Calculated properties

scission of surface-bound CCCCC into surface-bound CCCC and a carbon adatom on Rh(111) / harmonic transition-state theory on r2SCAN+rVV10//rev-vdW-DF2 (remark: the same calculation in rev-vdW-DF2 missed its lab check on barriers; the slab's lower magnetic state isn't used) / log10(k_f/s⁻¹) at 200 °C: 1.1 / log10(k_f/s⁻¹) at 300 °C: 3.1 / log10(k_f/s⁻¹) at 400 °C: 4.5 / log10 of the backward rate constant in site⁻¹ s⁻¹ at 300 °C and unit coverages: 0.2
anion dissociation (CrOCl⁻ → CrCl + O⁻, gas phase) / ωB97M-V//ωB97X-D3(BJ) (remark: not checked against measurements; unsure, as CCSD(T) disagrees) / energy of dissociation at 0 K: 5.12 eV
zinc-blende BP in F-43m, Ni interstitial (Ni_i), neutral, 1e20 defects/cm³ / HSE06 (partly with r2SCAN force constants) + T-matrix and Boltzmann transport (remark: the same calculation in r2SCAN missed its lab check) / lattice thermal conductivity reduction at 300 K: 55 % / additional thermal resistivity at 300 K: 2.3 m K/kW
zinc-blende SiGe in F-43m, interstitial Si, an ordered alloy, charge -1, spin 1/2, about C1 symmetry, nucleus: Si with 4 Ge at 2.38 to 2.40 Å, 5.17 Å from the atom with the most spin, the lower in isotropic coupling's size of 2 such / DD-PBE0 on HSE06 geometries (remark: the state is in doubt; probably depends on the cell's size) / spin-up minus spin-down electron count in the atom's Voronoi cell: 0.011 electrons
amorphous indium gallium oxide with an atomic In:Ga ratio of 3:1, O atom (neighbours In at 2.08 Å (which has 4 O), In at 2.09 Å (5 O), In at 2.63 Å (6 O); 3.28 Å from the defect) at an O vacancy (charge 0; the missing O was bonded to 3 In and 1 Ga; nearest metals In at 1.9 Å, In at 2.2 Å, In at 2.5 Å, Ga at 3.1 Å and Ga at 3.5 Å) / DFT-r2SCAN (remark: not checked against measurements; a learned potential made the glass; it may ionize in a larger cell; includes a lasting rearrangement of the glass; with the core hole its sign may differ) / initial-state O 1s core-level shift (CLS) from the mean O binding energy in the defect-free film: -0.83 eV / initial-state O 1s core-level binding energy shift relative to the same atom in the defect-free structure: -0.92 eV
InGaZnO4 in P2/m, Ir dopant on a Ga site (Ir_Ga), Ga and Zn ordered in rows, charge +1, spin 1/2, about Cs symmetry, nucleus: O with 1 Ga at 1.89 Å, 1 Ir at 1.94 Å and 1 Zn at 2.06 Å, 1.94 Å from the atom with the most spin, mean of 2 alike / DD-PBE0 on HSE06 geometries / isotropic ¹⁷O hyperfine constant A_iso: -45.0 MHz / electron–nuclear dipolar coupling constant T for ¹⁷O (A∥ = A_iso + 2T): -14.7 MHz / oxygen-17 quadrupole coupling constant (QCC): 7.93 MHz / spin-up minus spin-down electron count in the atom's Voronoi cell: 0.086 electrons
CH3C overlayer on IrAl(110) with both Al and Ir exposed, 1.02 nm² cell / rev-vdW-DF2 (remark: at best metastable in rev-vdW-DF2; a forced packing, past saturation; lies above a mixture of thinner and denser layers in rev-vdW-DF2) / surface work function at 10.8 adsorbates/nm²: 3.41 eV / layer-averaged Bader charge of the adsorbates at a surface density of 10.8 nm⁻²: -0.84 e
Ga(tBu)3 adsorbed on α-cristobalite SiO2(101) with 4.9 single silanols per nm², coverage 0.61 per nm², intact / rev-vdW-DF2//r2SCAN+rVV10 (remark: the same calculation in r2SCAN+rVV10 missed its lab check) / electronic adsorption energy ΔE_ads, exothermic negative: -0.95 eV
amorphous mixed oxide of indium, gallium and zinc in the atomic proportions 4:1:1, O atom (bonded to 3 In and 1 Ga; 2.78 Å from the defect) at an O vacancy (charge 0; the missing O was bonded to 3 In and 1 Ga; nearest metals Ga at 1.5 Å, In at 1.8 Å, In at 2.3 Å, In at 2.8 Å and In at 3.8 Å) / DFT-r2SCAN (remark: not checked against measurements; a learned potential made the glass; with the core hole its sign may differ) / initial-state O 1s core-level shift (CLS) from the mean O binding energy in the defect-free film: 0.44 eV / initial-state O 1s core-level binding energy shift relative to the same atom in the defect-free structure: 0.04 eV
stepped (000-1) surface of 4H-SiC (bilayer step height), all other surface sites capped by H, reaction SiH2(g) + CH3* → CH2(SiH3)* (insertion in a surface bond) at a surface Si atom at a step's edge, a neighbouring Si bears H, 2.62 nm² cell / transition-state theory on rev-vdW-DF2//r2SCAN+rVV10 (remark: not checked against measurements; a structure isn't fully relaxed) / log10(rate/s⁻¹) per free site from the gas at 1 Torr, 1100 °C: 0.9 / log10(rate/s⁻¹) per free site from the gas at 1 Torr, 1350 °C: 1.3 / log10(rate/s⁻¹) per free site from the gas at 1 Torr, 1600 °C: 1.5
N occupying the oxygen site in amorphous 3:1:1 In-Ga-Zn oxide, at an O site originally bonded to In at 2.03 Å, In at 2.06 Å, In at 2.09 Å, Fermi level at the conduction band minimum, against ½N2 and ½O2 / DFT-HSE06 (remark: a learned potential made the glass; not checked against measurements, and a related check on crystals missed; a single hole may be bound too weakly; one site in one model) / energy required to form the defect in charge state 0: 4.76 eV
dicobalt hexacarbonyl tert-butylacetylene adsorbed on bare Cu(111), coverage 0.67 per nm², intact / vdW-DF2 (remark: partly dissociated, with a bond stretched by over 18%) / shortest C-Cu bond length between adsorbate and surface: 2.02 angstrom
B-precovered Mo(321) (23.4 B per nm²) with adsorbed BCl2, 1.11 nm² cell / optB88-vdW//rev-vdW-DF2 (remark: the same calculation in rev-vdW-DF2 missed its lab check on clean surfaces; the layer has a lower arrangement that the search missed) / E_form (ref. HCl(g), BH3(g), H2(g)): -2.81 eV
an O vacancy near the interface of orthorhombic Hf0.5Zr0.5O2(100) on amorphous SiO2, 1.8 Å into the orthorhombic Hf0.5Zr0.5O2 from interface 1, at a site bonded to 2 Hf + 1 Zr / DFT-HSE06 (remark: one site in one model; this method missed its lab check) / ε(0/-2) − E_VBM (orthorhombic Hf0.5Zr0.5O2): 5.14 eV / transition level below conduction band of orthorhombic Hf0.5Zr0.5O2 (0/-2): 0.42 eV / trap energy E_T − E_V for the 0/-2 transition, with respect to the a-SiO2 valence band: 5.73 eV / energy from the 0/-2 transition level up to the amorphous SiO2 CBM: 1.74 eV
amorphous mixed oxide of indium, gallium and zinc in the atomic proportions 4:2:3, In atom (bonded to 6 O; 3.48 Å from the defect) at interstitial H (charge -1; as H on metal; nearest metals Zn at 1.8 Å, In at 1.9 Å, Zn at 3.0 Å, Zn at 3.1 Å and In at 3.2 Å) / LAK on r2SCAN geometries (remark: such values missed their lab check, which had only other elements; a learned potential made the glass; usually not the lowest form at this charge) / ¹¹⁵In C_Q: 170 MHz
an O vacancy holding one H in amorphous In-Ga-Zn oxide (In:Ga:Zn = 5:1:6) / DFT-HSE06 (remark: a learned potential made the glass; not checked against measurements) / site-to-site standard deviation of the H incorporation energy into the vacancy from H2 gas, per H, q = 0 (empty) and q = +1 (filled), E_F at the CBM: 0.34 eV / site-to-site standard deviation of the H incorporation energy into the vacancy from H2 gas, per H, q = +2 (empty) and q = +1 (filled), E_F at the CBM: 0.47 eV
amorphous mixed oxide of indium, gallium and zinc in the atomic proportions 1:1:4, In atom (neighbours O at 2.08, 2.13, 2.13, 2.20 and 2.21 Å; nearest metal Zn at 3.03 Å; 3.76 Å from the defect) at interstitial H (charge 0; as H on metal; nearest metals Zn at 1.7 Å, Zn at 1.7 Å, Zn at 3.3 Å, Ga at 3.4 Å and In at 3.5 Å) / LAK on r2SCAN geometries (remark: a learned potential made the glass; the structure isn't a minimum in HSE06; the isotropic part lacks core polarization; this form is never the stable one in HSE06) / ¹¹⁵In hyperfine tensor average (A_xx + A_yy + A_zz)/3: -57.3 MHz / smallest-magnitude eigenvalue of the In-115 hyperfine matrix: -56.3 MHz / ¹¹⁵In hyperfine interaction along the principal axis of second-strongest coupling: -57.1 MHz / largest-magnitude principal value of the ¹¹⁵In hyperfine tensor: -58.5 MHz
gaseous Ge(iPr)Cl3, name: trichloro(isopropyl)germane / r2SCAN-D4//ωB97X-D3(BJ) (remark: not checked against measurements) / first vertical ionization energy: 10.12 eV / ionization energy (adiabatic): 9.42 eV / adiabatic electron affinity E_ea: 1.38 eV / anion vertical detachment energy: 2.98 eV
diamond cubic Si in Fd-3m, Zr interstitial (Zr_i), net spin 3 μB at charge +1 and 2 μB at charge 0 / DFT-HSE06 (remark: the spin is unsure; such energies were too low in their lab check) / vertical transition energy for radiative electron capture, initial charge state +1: 0.22 eV / vertical photoionization energy for electron emission from charge state 0: 0.34 eV / vertical PL energy, valence band hole captured by the defect at q = 0: 0.80 eV / vertical valence-band-to-defect transition energy, initial charge +1: 0.92 eV
the aqueous cleavage of the V-O bond of VO(OH)2-OVO(OH)2 (a cluster model of V2O5) by HF with H3O⁺, 3 further explicit waters, etchant at 1 mol/L, its parts already together, a path on which the metal first binds the new group / PBE0-D3(BJ)/SMD//B3LYP-D4 (remark: this method missed its lab check; the metal has fewer neighbors than in many solids, so may react far more easily than its film; the metal may hold too few waters; ωB97M-V's barriers on metals are below measured ones; forms with a further bridge, which can be much lower, were left out) / activation free energy at 25 °C (largest rise from the reactants or any earlier minimum): 49.8 kJ mol⁻¹ / base-10 logarithm of the per-bond Eyring rate in s⁻¹ at 25 °C and a pre-associated etchant concentration of 1 mol L⁻¹: 4.1
the gas-phase dissociative electron attachment e⁻ + Co(O)H2 → CoH2 + O⁻ / CCSD(T)//ωB97X-D3(BJ) (remark: not checked against measurements; some of this molecule's thresholds have a large triples correction; spin-contaminated; a species has a lower, rearranged form; the neutral has a lower form) / E_th (thermochemical, 0 K): 1.95 eV
pseudomorphic V on 1L-MoS2 / DFT-PBEsol (remark: the same calculation in r2SCAN+rVV10 missed its lab check on wetting) / layer 1 addition energy per atom, relative to the equilibrium bulk metal (negative: wets): 1.48 eV / energy change per atom on transferring metal from its unstrained bulk to monolayer 2: 0.39 eV / energy change per atom on transferring metal from its unstrained bulk to monolayer 3: 0.45 eV / γ(1 ML/substrate) − γ(bare substrate), with μ_metal = E_bulk: 2.77 J/m2
gas-phase reaction MoO2Br2 + cyclo[NHSiH2NHSiH2] → MoO2(cyclo[NSiH2NHSiH2])Br + HBr, second reactant: a molecular model of a silazane ring of two Si; surface modeled: silicon nitride / transition-state theory with Eckart tunneling on ωB97M-V//ωB97X-D3(BJ) (remark: not checked against measurements; a structure keeps a stray imaginary mode) / decadic logarithm of the fraction of reactive collisions in the infinite-pressure limit at 100 °C: -12.6 / decadic logarithm of the fraction of reactive collisions in the infinite-pressure limit at 200 °C: -11.2 / decadic logarithm of the fraction of reactive collisions in the infinite-pressure limit at 300 °C: -10.2 / decadic logarithm of the fraction of reactive collisions in the infinite-pressure limit at 400 °C: -9.5
aniline adsorbed on hydroxylated wurtzite ZnO(0001), with 5.6 bridging OH per nm², coverage 0.92 per nm², intact / rev-vdW-DF2//r2SCAN+rVV10 (remark: not checked against measurements; the slab has an unscreened polarization field; a bond of the surface opens) / electronic adsorption energy ΔE_ads, exothermic negative: -1.34 eV
beta-Si3N4 in P63/m, Mg interstitial (Mg_i) / DFT-HSE06 / shortest Mg–N bond length, q = +2: 2.38 angstrom / shortest Mg–N bond length, q = 0: 2.06 angstrom
SiH3(NiPr2)/monoclinic HfO2(-111) adsorption system, bare surface, coverage 0.76 per nm², intact / RPBE-D3//r2SCAN+rVV10 (remark: not checked against measurements; at best metastable, as a reacted form is lower in r2SCAN+rVV10) / electronic adsorption energy ΔE_ads, exothermic negative: -0.89 eV
Pca2₁ ZrO2 with 18.8% Yb on cation sites, compensated by vacancies on 4.69% of O sites, stress-free, one quasi-random Zr26Yb6O61 cell / DFT-PBEsol (remark: the polar phase is strongly distorted) / ε_r^S (static, mean): 29.8 / ε_11^S (static, a = long axis): 25.0 / ε_22(0), electronic plus ionic, at fixed strain: 27.4 / ε_cc(0) at fixed strain, c being the polar axis: 36.9
perovskite-phase SrTiO3, (111) film clamped to the lattice of SrIrO3, space group Cc, pseudocubic axes a ≤ b ≤ c / DFT-PBEsol (remark: not checked against measurements; functionals disagree on how polar it is; the cell is polar, so this may be a frozen ferroelectric's response; its symmetry isn't settled; omits the quantum motion that keeps real SrTiO3 non-polar) / ionic polarization P_ion (nominal charges): 16.9 μC/cm²
water-induced Si–O bond rupture in a low-κ organosilicate modeled as a Si(CH3)3-OSiH3 cluster in aqueous solution, 3 further explicit waters, in pure water, direct path with no adduct / ωB97M-V/SMD//B3LYP-D4 (remark: this method missed its lab check) / contribution of the gas-phase electronic energy to Δ‡G at T = 25 °C: 169.2 kJ mol⁻¹ / solvation part of ΔG_act (continuum model, T = 25 °C): -65.0 kJ mol⁻¹ / ZPE contribution to ΔG‡ at 25 °C: 0.5 kJ mol⁻¹ / thermal enthalpy term in the activation free energy at 25 °C: -0.9 kJ mol⁻¹ / −TΔS contribution to ΔG‡ at 25 °C: 45.0 kJ mol⁻¹
S in place of one Si atom 3.1 Å below the Ni-terminated δ-Ni2Si(100) surface, axes b < a < c / rev-vdW-DF2 (remark: this method missed its lab check on pure metals; the clean slab may be magnetic) / formation energy of substitutional S on the Si site relative to H2S(g) − H2(g) and Si(s): 1.33 eV
the reaction AlH3(N(CH3)3)* → AlH3* + N(CH3)3* on W(110) / harmonic transition-state theory on r2SCAN+rVV10//rev-vdW-DF2 (remark: the same calculation in rev-vdW-DF2 missed its lab check on barriers; the barrier may be too low, as DFT didn't follow the whole path; it probably has a faster way to split) / log10(k_f/s⁻¹) at 200 °C: -2.6 / log10(k_f/s⁻¹) at 300 °C: 0.2 / log10(k_f/s⁻¹) at 400 °C: 2.1 / log10 of the backward rate constant in site⁻¹ s⁻¹ at 300 °C and unit coverages: 4.5 / log10 of the reactive sticking coefficient at 300 °C: 0.0
gaseous TaCl3(NMe2)⁻, singlet, anion of: trichloro(dimethylamido)tantalum / ωB97M-V//ωB97X-D3(BJ) (remark: a ground state's spin is unsure; spin-contaminated) / E(triplet) − E(singlet): 0.04 eV